First-principles data

compound  space group  theory  result
tetragonal ZrGeO4 (zirconium germanate)  I41/a  DFT-r2SCAN  electrons per atom (filled shells, Zr 4d) 1.7; band centre from the valence band top (filled shells, Zr 4d) -3.35 eV; electrons per atom (filled shells, Ge 4s) 0.5; band centre from the valence band top (filled shells, Ge 4s) -7.13 eV; electrons per atom (filled shells, Ge 4p) 0.9; band centre from the valence band top (filled shells, Ge 4p) -4.30 eV
orthorhombic Sc3Ag4Sn4  Immm  DFT-r2SCAN  unscreened plasma energy of free electrons 2.87 eV; least unscreened plasma energy over polarisations 2.00 eV; lowest plasmon 12.29 eV; sunlight absorbed by an opaque piece 47 %; daylight through a 10 nm film 19 %; width of hyperbolic range 0.00 eV